Computed values

- amorphous In-Ga-Zn oxide (In:Ga:Zn = 2:1:3), O atom (bonded to 1 Ga and 3 Zn; 3.45 Å from the defect) at interstitial H (charge -1; as a hydroxyl; nearest metals Zn at 2.5 Å, Ga at 2.7 Å, Zn at 2.7 Å, In at 2.9 Å and In at 2.9 Å): LAK on r2SCAN geometries (remark: such values missed their lab check; a learned potential made the glass; it may ionize in a larger cell; metals trap two of the electrons, and in HSE06 such forms are almost never as stable as charge +1; includes a lasting rearrangement of the glass) oxygen-17 quadrupolar coupling C_Q -2.57 MHz
- a-In-Zn-O (cation ratio In:Zn = 5:1), O atom (bonded to 3 In; 3.32 Å from the defect) at an O vacancy holding two H (charge +2; as one H on metal and a hydroxyl; the missing O was bonded to 2 In and 1 Zn; nearest metals Zn at 1.8 Å, In at 2.2 Å, In at 2.5 Å, In at 3.4 Å and In at 3.4 Å): r2SCAN meta-GGA (remark: such values missed their lab check; a learned potential made the glass; the sign means little, as η is near 1) oxygen-17 quadrupolar coupling C_Q -4.07 MHz, η (EFG) 0.98
- a-In-Zn-O (cation ratio In:Zn = 2:1), O atom (bonded to 4 In; 2.93 Å from the defect) at an O vacancy holding one H (charge -1; as H on metal; the missing O was bonded to 3 In; nearest metals In at 1.7 Å, In at 2.3 Å, In at 2.5 Å, In at 3.0 Å and In at 3.0 Å): HSE06 on r2SCAN geometries (remark: such values missed their lab check; a learned potential made the glass; the structure isn't a minimum in HSE06; it may ionize in a larger cell; metals trap two of the electrons, and in HSE06 such forms are almost never as stable as charge +1) oxygen-17 quadrupolar coupling C_Q -2.96 MHz
- amorphous In-Ga-Zn oxide (In:Ga:Zn = 4:1:1), O atom (bonded to 4 In; 3.07 Å from the defect) at an O vacancy with one H 4.0 Å away (charge -1; as H on metal; the missing O was bonded to 4 In; the metals nearest to the vacant site are In at 1.7 Å, In at 1.9 Å, In at 2.0 Å, Zn at 3.7 Å and Ga at 3.8 Å): LAK on r2SCAN geometries (remark: such values missed their lab check; a learned potential made the glass; metals trap two of the electrons, and in HSE06 such forms are almost never as stable as charge +1) oxygen-17 quadrupolar coupling C_Q 2.45 MHz
- a-Ga-Zn-O (cation ratio Ga:Zn = 1:5), O atom (bonded to 1 Ga and 2 Zn at 1.84 to 1.95 Å), quenched sample no. 4, free of defects: HSE06 on r2SCAN geometries (remark: such values missed their lab check; a learned potential made the glass) oxygen-17 quadrupolar coupling C_Q 5.45 MHz
- amorphous phase of In-Ga-Zn-O with 10:1:1 cation stoichiometry, O atom (bonded to 3 In and 1 Zn; 2.81 Å from the defect) at an O vacancy holding two H (charge +2; as one H on metal and a hydroxyl; the missing O was bonded to 3 In and 1 Ga; nearest metals Ga at 1.8 Å, In at 2.2 Å, In at 2.5 Å, In at 2.8 Å and In at 3.6 Å): r2SCAN meta-GGA (remark: such values missed their lab check; a learned potential made the glass; includes a lasting rearrangement of the glass; the sign means little, as η is near 1) oxygen-17 quadrupolar coupling C_Q 1.08 MHz, η (EFG) 0.97
- amorphous phase of In-Ga-Zn-O with 1:4:1 cation stoichiometry, O atom (bonded to 1 In, 1 Ga and 2 Zn; 2.72 Å from the defect) at an O vacancy with one H 2.5 Å away (charge +1; as H on metal; the missing O was bonded to 3 Ga; the metals nearest to the vacant site are Ga at 1.8 Å, Ga at 2.2 Å, Ga at 2.3 Å, Zn at 2.8 Å and Ga at 3.1 Å): HSE06 on r2SCAN geometries (remark: such values missed their lab check; a learned potential made the glass) oxygen-17 quadrupolar coupling C_Q -3.00 MHz
- a-Ga-Zn-O (cation ratio Ga:Zn = 5:1), O atom (bonded to 3 Ga; 2.64 Å from the defect) at an O vacancy with one H 2.4 Å away (charge -1; as H on metal; the missing O was bonded to 2 Ga and 1 Zn; the metals nearest to the vacant site are Ga at 1.5 Å, Zn at 1.7 Å, Ga at 2.1 Å, Ga at 2.6 Å and Ga at 2.9 Å): r2SCAN meta-GGA (remark: such values missed their lab check; a learned potential made the glass; metals trap two of the electrons) oxygen-17 quadrupolar coupling C_Q 4.00 MHz, η (EFG) 0.26
- a-In-Ga-O (cation ratio In:Ga = 1:2), O atom (bonded to 3 Ga; 3.38 Å from the defect) at an O vacancy (charge +2; the missing O was bonded to 1 In and 2 Ga; nearest metals Ga at 2.0 Å, Ga at 2.3 Å, In at 2.5 Å, Ga at 2.9 Å and Ga at 3.1 Å): r2SCAN meta-GGA (remark: such values missed their lab check; a learned potential made the glass) oxygen-17 quadrupolar coupling C_Q 5.45 MHz, η (EFG) 0.27
- amorphous In-Zn oxide (In:Zn = 1:3), O atom (bonded to 4 Zn; 3.08 Å from the defect) at interstitial H (charge -1; as a hydroxyl; nearest metals Zn at 2.3 Å, Zn at 2.5 Å, Zn at 2.7 Å, In at 2.7 Å and In at 2.7 Å): LAK on r2SCAN geometries (remark: such values missed their lab check; a learned potential made the glass; it may ionize in a larger cell; metals trap two of the electrons, and in HSE06 such forms are almost never as stable as charge +1) oxygen-17 quadrupolar coupling C_Q -1.89 MHz
- am-In2O3, O atom (bonded to 3 In at 2.10 to 2.11 Å), quenched sample no. 5, free of defects: HSE06 on r2SCAN geometries (remark: such values missed their lab check; a learned potential made the glass) oxygen-17 quadrupolar coupling C_Q 5.12 MHz
- am-Ga2O3, O atom (bonded to 3 Ga at 1.86 to 2.03 Å), quenched sample no. 8, free of defects: HSE06 on r2SCAN geometries (remark: such values missed their lab check; a learned potential made the glass) oxygen-17 quadrupolar coupling C_Q 5.25 MHz
- amorphous In-Ga-Zn oxide (In:Ga:Zn = 3:2:1), O atom (bonded to 1 In, 1 Ga and 2 Zn; 3.36 Å from the defect) at an O vacancy (charge +2; the missing O was bonded to 2 In and 1 Ga; nearest metals Ga at 2.3 Å, In at 2.5 Å, In at 2.6 Å, Zn at 2.9 Å and In at 3.1 Å): r2SCAN meta-GGA (remark: such values missed their lab check; a learned potential made the glass) oxygen-17 quadrupolar coupling C_Q -3.04 MHz, η (EFG) 0.59
- a-In-Zn-O (cation ratio In:Zn = 1:5), O atom (bonded to 4 Zn; 2.97 Å from the defect) at an O vacancy holding one H (charge -1; as H on metal; the missing O was bonded to 1 In and 3 Zn; nearest metals Zn at 1.9 Å, Zn at 2.0 Å, Zn at 2.1 Å, In at 2.6 Å and Zn at 3.1 Å): HSE06 on r2SCAN geometries (remark: such values missed their lab check; a learned potential made the glass; metals trap two of the electrons, and in HSE06 such forms are almost never as stable as charge +1) oxygen-17 quadrupolar coupling C_Q -1.88 MHz
- a-In-Ga-O (cation ratio In:Ga = 1:5), O atom (bonded to 1 In and 2 Ga; to 1 In and 3 Ga without the defect; 3.24 Å from the defect) at an O vacancy holding two H (charge 0; as two H on metals; the missing O was bonded to 3 Ga; nearest metals Ga at 2.0 Å, Ga at 2.1 Å, Ga at 2.5 Å, Ga at 3.4 Å and In at 3.5 Å): r2SCAN meta-GGA (remark: such values missed their lab check; a learned potential made the glass) oxygen-17 quadrupolar coupling C_Q 4.07 MHz, η (EFG) 0.74
- amorphous phase of In-Ga-Zn-O with 3:1:1 cation stoichiometry, O atom (neighbours Zn at 1.90 Å (which has 4 O), In at 2.09 Å (3 O), In at 2.19 Å (6 O); 3.41 Å from the defect) at an O vacancy with one H 3.6 Å away (charge -1; as H on metal; the missing O was bonded to 3 In; the metals nearest to the vacant site are Ga at 1.7 Å, In at 1.7 Å, In at 2.3 Å, In at 3.1 Å and In at 3.1 Å): HSE06 on r2SCAN geometries (remark: such values missed their lab check; a learned potential made the glass; it may ionize in a larger cell; metals trap two of the electrons, and in HSE06 such forms are almost never as stable as charge +1) oxygen-17 quadrupolar coupling C_Q 5.30 MHz, η (EFG) 0.65
- amorphous phase of In-Ga-Zn-O with 1:2:1 cation stoichiometry, O atom (bonded to 2 In and 1 Ga; 2.93 Å from the defect) at interstitial H (charge -1; as H on metal; nearest metals Ga at 1.5 Å, Ga at 2.6 Å, Ga at 2.8 Å, Ga at 3.4 Å and Zn at 3.4 Å): r2SCAN meta-GGA (remark: such values missed their lab check; a learned potential made the glass; usually not the lowest form at this charge; includes a lasting rearrangement of the glass; the sign means little, as η is near 1) oxygen-17 quadrupolar coupling C_Q 4.22 MHz, η (EFG) 0.91
- amorphous phase of In-Ga-Zn-O with 5:1:3 cation stoichiometry, O atom (bonded to 4 In and 1 Zn at 2.03 to 2.49 Å), quenched sample no. 6, free of defects: HSE06 on r2SCAN geometries (remark: such values missed their lab check; a learned potential made the glass) oxygen-17 quadrupolar coupling C_Q -2.10 MHz
- amorphous phase of In-Ga-Zn-O with 5:1:6 cation stoichiometry, O atom (bonded to 2 In and 2 Zn; to 3 In and 1 Zn without the defect; 3.18 Å from the defect) at an O vacancy holding one H (charge -1; as H on metal; the missing O was bonded to 4 Zn; nearest metals Zn at 1.8 Å, Zn at 1.9 Å, Zn at 2.1 Å, Zn at 2.1 Å and Ga at 3.5 Å): r2SCAN meta-GGA (remark: such values missed their lab check; a learned potential made the glass; it may ionize in a larger cell; metals trap two of the electrons, and in HSE06 such forms are almost never as stable as charge +1) oxygen-17 quadrupolar coupling C_Q -2.54 MHz, η (EFG) 0.12
- low-density a-InGaZnO4 (ρ = 4.75 g/cm³), O atom (bonded to 2 In and 1 Zn; 3.00 Å from the defect) at two interstitial H from a split H2 (charge 0; as one H on metal and a hydroxyl; the metals nearest to either H are In at 1.7 Å, Zn at 2.4 Å, Zn at 2.4 Å, In at 2.8 Å and Zn at 3.4 Å): r2SCAN meta-GGA (remark: such values missed their lab check; a learned potential made the glass; the structure isn't a minimum in HSE06) oxygen-17 quadrupolar coupling C_Q 3.95 MHz, η (EFG) 0.12
- a-In-Zn-O (cation ratio In:Zn = 1:1), O atom (bonded to 3 In and 1 Zn at 2.05 to 2.22 Å), quenched sample no. 6, free of defects: r2SCAN meta-GGA (remark: such values missed their lab check; a learned potential made the glass; the sign means little, as η is near 1) oxygen-17 quadrupolar coupling C_Q -3.05 MHz, η (EFG) 0.91
- a-In-Ga-O (cation ratio In:Ga = 2:1), O atom (bonded to 1 In and 2 Ga; 3.24 Å from the defect) at an O vacancy (charge 0; the missing O was bonded to 1 In and 2 Ga; nearest metals In at 1.8 Å, Ga at 1.8 Å, Ga at 2.7 Å, Ga at 3.0 Å and In at 3.6 Å): LAK on r2SCAN geometries (remark: such values missed their lab check; a learned potential made the glass; the structure isn't a minimum in HSE06; it may ionize in a larger cell) oxygen-17 quadrupolar coupling C_Q 5.23 MHz
- amorphous In-Ga-Zn oxide (In:Ga:Zn = 2:1:1), O atom (bonded to 2 Ga and 2 Zn; 2.30 Å from the defect) at an O vacancy with one H 2.9 Å away (charge -1; as H on metal; the missing O was bonded to 2 In, 1 Ga and 1 Zn; the metals nearest to the vacant site are Ga at 1.6 Å, In at 1.9 Å, Zn at 2.3 Å, In at 2.3 Å and Zn at 3.0 Å): LAK on r2SCAN geometries (remark: such values missed their lab check; a learned potential made the glass; it may ionize in a larger cell; metals trap two of the electrons, and in HSE06 such forms are almost never as stable as charge +1) oxygen-17 quadrupolar coupling C_Q 2.01 MHz
- a-Ga-Zn-O (cation ratio Ga:Zn = 1:2), O atom (bonded to 1 Ga and 2 Zn; 3.08 Å from the defect) at an O vacancy (charge +2; the missing O was bonded to 3 Zn; nearest metals Zn at 1.8 Å, Zn at 1.9 Å, Ga at 3.0 Å, Ga at 3.1 Å and Ga at 3.2 Å): r2SCAN meta-GGA (remark: such values missed their lab check; a learned potential made the glass; includes a lasting rearrangement of the glass) oxygen-17 quadrupolar coupling C_Q 4.05 MHz, η (EFG) 0.25